DFT results

## SiC (F-43m), aluminum replacing silicon at the carbon core of the Lomer edge dislocation, Burgers vector 1/2⟨110⟩, line along ⟨110⟩, glide plane (001), core structure: 5/7 ring, one defect per 12.3 Å of line
HSE06 on r2SCAN geometries results
remark: not checked against measurements; the crystal between the cell's cores is strongly sheared
most stable charge state (at the core, Fermi level at mid-gap): -1 e
most stable charge state (in the bulk, Fermi level at mid-gap): -1 e

## FeSi-type RuSi (P213), interstitial Cr
hybrid DFT (HSE06) results
remark: an unsure finite-size correction; a lower state may be missing; spin-orbit coupling matters here, and is left out; less sure for a partly filled d or f shell; a charge may not be stable; this method missed its lab check
transition level above valence band (+3/+2): 0.27 eV
transition level below conduction band (+3/+2): 0.48 eV

## amorphous WO3 with 4.1 OH/nm² (model of the native oxide on W), full inhibitor layer of 3-hexyne (bound by hexyne + H* → C6H11*), 1.46 nm² supercell, coverage of 2.7 molecules/nm²
r2SCAN+rVV10 results
remark: one patch of a glass that a learned potential made
diameter of the widest opening once the most weakly held molecule is removed: 4.0 Å
fraction of the surface covered by the molecules' van der Waals spheres: 0.85
diameter of the widest opening: 2.6 Å
mean height of the molecules' top atoms above the surface: 4.0 Å

## amorphous oxide with a metal composition of In:Ga:Zn = 1:2:1, Zn atom (bonded to 4 O; 2.37 Å from the defect) at an O vacancy (charge +2; the missing O was bonded to 1 Ga and 3 Zn; nearest metals Zn at 2.2 Å, Zn at 2.4 Å, Ga at 2.7 Å, Zn at 2.9 Å and In at 3.5 Å)
DFT (r2SCAN) results
remark: such values missed their lab check; a learned potential made the glass
quadrupole coupling C_Q of ⁶⁷Zn: 45.8 MHz
field-gradient asymmetry η: 0.11

## Au (Fm-3m), Au vacancy at the (111) intrinsic stacking fault
PBEsol on rescaled r2SCAN geometries (VASP) results
remark: not checked against measurements
segregation energy (on the site nearest the fault plane, negative if bound): 0.077 eV
segregation energy (on the lowest site near the fault, negative if bound): 0.018 eV

## SrNi5P3 (Cmcm), relaxed using the r2SCAN functional, a the shortest axis and b the longest
r2SCAN + Boltzmann transport with a constant relaxation time results
remark: this method missed its lab check on Hall coefficients for a constant mean free path; a component's sign depends on the scattering that is assumed
ordinary weak-field Hall coefficient at 295 K (negative if electron-like) (field along a): 3.97 ×10⁻¹⁰ m³/C
ordinary weak-field Hall coefficient at 295 K (negative if electron-like) (field along b): 0.079 ×10⁻¹⁰ m³/C
ordinary weak-field Hall coefficient at 295 K (negative if electron-like) (field along c): 3.32 ×10⁻¹⁰ m³/C
ordinary weak-field Hall coefficient at 295 K (negative if electron-like) (averaged over directions): 2.46 ×10⁻¹⁰ m³/C

## SiO2 (amorphous, 4.1 surface OH per nm²), C atom (in a molecule with no bond to the surface; bonded to 2 H, C and Si) of intact adsorbed Si(nPr)(OMe)3, θ = 0.69 nm⁻²
r2SCAN ΔSCF on r2SCAN+rVV10 geometries results
remark: not checked against measurements; one small patch, and a learned potential made the glass; the surface is metastable, as it has a lower form
core-level C 1s binding-energy shift (relative to C bonded to 2 H, C and Si in gaseous Si(nPr)(OMe)3): -0.27 eV
initial-state part of the C 1s shift (relative to C bonded to 2 H, C and Si in gaseous Si(nPr)(OMe)3): 0.51 eV
final-state (screening) part of the C 1s shift (relative to C bonded to 2 H, C and Si in gaseous Si(nPr)(OMe)3): -0.78 eV

## 3:1:2 amorphous In-Al-Zn oxide (In:Al:Zn atomic ratio)
hybrid DFT (HSE06) results
remark: a learned potential made the glass; not checked against measurements
mean electron effective mass: 0.262 m_e